Simulation summary

a-In–Ga–Zn–O with cation ratio In:Ga:Zn = 4:2:3, O atom (bonded to 2 In, 1 Ga and 1 Zn; 3.38 Å from the defect) at an O vacancy holding one H (charge +1; as H on metal; the missing O was bonded to 3 In; nearest metals In at 2.1 Å, In at 2.2 Å, In at 2.4 Å, In at 3.1 Å and In at 3.2 Å) / HSE06 on r2SCAN geometries (remark: such values missed their lab check; a learned potential made the glass; the sign means little, as η is near 1) / ¹⁷O quadrupole coupling constant (C_Q) 2.36 MHz
amorphous gallium-zinc oxide (1:2 Ga:Zn), O atom (bonded to 3 Ga at 1.84 to 2.00 Å), defect-free, melt-quenched sample 1 / HSE06 on r2SCAN geometries (remark: such values missed their lab check; a learned potential made the glass) / ¹⁷O quadrupole coupling constant (C_Q) 5.03 MHz
amorphous indium-gallium oxide (1:1 In:Ga), O atom (bonded to 2 In and 2 Ga at 1.95 to 2.65 Å), defect-free, melt-quenched sample 1 / r2SCAN (remark: such values missed their lab check; a learned potential made the glass) / ¹⁷O quadrupole coupling constant (C_Q) 3.36 MHz / asymmetry ηQ of the quadrupole coupling tensor 0.88
am-InGaZnO4, O atom (bonded to 3 In and 1 Zn at 2.11 to 2.35 Å), defect-free, melt-quenched sample 1 / LAK on r2SCAN geometries (remark: such values missed their lab check; a learned potential made the glass) / ¹⁷O quadrupole coupling constant (C_Q) -1.60 MHz
a-In–Ga–Zn–O with cation ratio In:Ga:Zn = 1:3:2, O atom (bonded to 1 In, 1 Ga and 2 Zn; 2.93 Å from the defect) at an O vacancy holding one H (charge +1; as H on metal; the missing O was bonded to 1 In, 1 Ga and 1 Zn; nearest metals Zn at 1.7 Å, Ga at 2.0 Å, In at 2.6 Å, Ga at 3.1 Å and Ga at 3.2 Å) / LAK on r2SCAN geometries (remark: such values missed their lab check; a learned potential made the glass) / ¹⁷O quadrupole coupling constant (C_Q) -2.32 MHz
amorphous indium-zinc oxide (1:3 In:Zn), O atom (bonded to 4 In; 3.63 Å from the defect) at interstitial H (charge +1; as a hydroxyl; nearest metals Zn at 2.4 Å, Zn at 2.5 Å, Zn at 2.6 Å, In at 2.7 Å and Zn at 2.8 Å) / LAK on r2SCAN geometries (remark: such values missed their lab check; a learned potential made the glass; includes a lasting rearrangement of the glass) / ¹⁷O quadrupole coupling constant (C_Q) 3.28 MHz
a-In–Ga–Zn–O with cation ratio In:Ga:Zn = 2:2:1, O atom (bonded to 4 In at 2.13 to 2.23 Å), defect-free, melt-quenched sample 5 / r2SCAN (remark: such values missed their lab check; a learned potential made the glass) / ¹⁷O quadrupole coupling constant (C_Q) 2.58 MHz / asymmetry ηQ of the quadrupole coupling tensor 0.86